Calculated properties

compound, space group, method, remark, enthalpy of formation [eV atom⁻¹]
tin germanide SnGe3, #63, HSE06 hybrid DFT, doubtful: it includes the strain energy of another functional's geometry, 0.04
V5GaAl2, I4/mmm, HSE06 hybrid DFT, doubtful: it includes the strain energy of another functional's geometry, -0.27